DFT results

| formula | symmetry | case | functional | result | measured |
|---|---|---|---|---|---|
| orthorhombic Co5Ni3 | Cmmm, #65 | +0.75% uniaxial strain along [100] | PET-OMat-S (machine-learned potential) | energy relative to the unstrained cell 0.248 meV/atom; uniaxial stress, positive in tension 1.009 GPa | - |
| rhombohedral Hf2PtNiSi2 | R3m, #160 | on the lattice of Ti2PtNiSi2 | PET-OMat-S (machine-learned potential) | bulk modulus 242 GPa | - |
| hexagonal argon | P63/mmc, #194 | at 8 GPa | GLLB-SC | calculated smallest direct gap 14.77 eV | Ar (fcc, Fm-3m) at ambient pressure: band gap 14.15 eV |
| tetragonal SrRhNiBiSb | P4/nmm, #129 | +6.75% shear strain between [100] and [001] | vdW-DF-C09 | density of states within about 0.2 eV of the Fermi level 0.681 states/eV per atom | - |